[r²SCAN+rVV10] Mg1 Sb2 Sn2 (Cmc2₁): net magnetization = 0.00 μB per atom
[r²SCAN] As12 Fe4 Na1 (Im3̄): net magnetization = 0.00 μB per atom
[r²SCAN] In1 Mg2 Sr3 (P3̄m1): net magnetization = 0.00 μB per atom
[r²SCAN] Na1 Ni2 O3 (P3̄m1) (remark: the magnetic order is undecided): net magnetization = 0.50 μB per atom
[GGA-PBEsol] Mg2 N1 Sc6 (Fm3̄m): net magnetization = 0.00 μB per atom
[r²SCAN] Ba2 Bi2 Ca1 (Cmc2₁): net magnetization = 0.00 μB per atom
[r²SCAN+rVV10] In2 S3 (Fddd): net magnetization = 0.00 μB per atom
[r²SCAN+rVV10] tetradymite (Bi₂Te₂S) (R3̄m): net magnetization = 0.00 μB per atom
[r²SCAN] B4 Ta1 Y1 (Pbam): net magnetization = 0.00 μB per atom
[GGA-PBEsol] Nd2BiO2 (I4/mmm) (remark: 4f moments left out): net magnetization = 0.00 μB per atom
[r²SCAN] Au2 Ge1 Se4 Sr1 (I222): net magnetization = 0.00 μB per atom
[HSE] Sr4Nb2O9 (P63/m): net magnetization = 0.00 μB per atom
[HSE] AgZnInTe3 (I-42d): net magnetization = 0.00 μB per atom
[r²SCAN] TiTa5C4 (C2/m): net magnetization = 0.00 μB per atom
[HSE] Dy2 Se2 Te1 (Immm) (remark: 4f moments left out): net magnetization = 0.00 μB per atom
[r²SCAN] As1 Er3 S2 (Immm) (remark: 4f moments left out): net magnetization = 0.00 μB per atom
[r²SCANh] BaCr2O6 (Cmcm) (remark: the magnetic order is undecided): net magnetization = 0.22 μB per atom
[r²SCAN] Ca5VO6 (C2/m): net magnetization = 0.00 μB per atom
[r²SCAN] NaZn2GaTe4 (I-4): net magnetization = 0.00 μB per atom
[r²SCAN+rVV10] Cs1 Er1 S2 (R3̄m) (remark: 4f moments left out): net magnetization = 0.00 μB per atom
[optB88-vdW] H1 P2 (C2/m): net magnetization = 0.00 μB per atom
[r²SCAN] Ge2 La1 Pd1 Rh1 (P4/nmm): net magnetization = 0.00 μB per atom
[r²SCAN] Cr1 Ir3 (P6̄m2): net magnetization = 0.00 μB per atom
[r²SCAN0] Ba3GeO5 (I4/mcm): net magnetization = 0.00 μB per atom
[r²SCAN+rVV10] Mg2GaSbN4 (Pc): net magnetization = 0.00 μB per atom
[r²SCAN] Si1 Ta2 (Pnma): net magnetization = 0.00 μB per atom
[r²SCAN] Ac5 O12 Pt2 (C2/m) (remark: the magnetic order is undecided): net magnetization = 0.05 μB per atom
[r²SCAN] Ba1 In2 O4 (P2₁/c): net magnetization = 0.00 μB per atom
[r²SCANh] La1 Pa1 S4 (R3̄m): net magnetization = 0.00 μB per atom
[r²SCAN] Ge1 Pd1 Pr1 Si1 (Cmcm) (remark: 4f moments left out): net magnetization = 0.00 μB per atom
[r²SCAN] SmZrSn (P4/nmm) (remark: 4f moments left out): net magnetization = 0.11 μB per atom
[r²SCAN] Mg2 P2 Zn1 (P3m1): net magnetization = 0.00 μB per atom